Ga8P7As in P1, neutral Ga vacancy (site 5 of 8), 32-atom cell, from the pure elements | r2SCAN | formation energy: 4.75 eV